Calculated properties

1. monoclinic HfO$_2$ (P2$_1$/c), hydrogen–vacancy defect pair ($\mathrm{H_{i}}$–$\mathrm{V_{O}}$), at the O site with 3 Hf neighbors (average distance 2.08 Å), spin moment 1 μB in the 0 charge state and 0 μB in the -1 charge state, with the -1 charge state in a metastable structure: HSE (remark: one charge is never the lowest (negative U)) mass-weighted displacement ΔQ between the charge states (0/-1) 4.84 amu^½ Å, largest displacement of an atom between the charge states (0/-1) 1.57 Å